Calculated properties

crystal & space group & case & method & computed E_g [eV] & observed \\
\hline
ordered GaAs0.25P0.75 & No. 38 & - & HSEsol & 1.88 & GaAs0.25P0.75 (alloy, F-43m): band gap = 2.12 eV (300 K, indirect, single-crystal epitaxial film, optical measurement) \\
In2GaSeS3 & No. 156 & at 4.5 GPa & r²SCAN+rVV10 & 0.00 & - \\